Computed values

a substrate-free film of 11 cation layers cut parallel to (11-20) from a wurtzite-type ZnO crystal (P63mc) (clean surface) was studied in r²SCAN+rVV10 (remark: not checked against measurements), where its surface stress along the 5.20 Å cell edge (tensile positive) equals -0.58 N/m, its diagonal component of the surface stress tensor perpendicular to the 5.20 Å lattice vector (tension taken as positive) equals -0.08 N/m and its absolute value of the shear surface stress τxy with x parallel to the 5.20 Å lattice vector equals 0.00 N/m.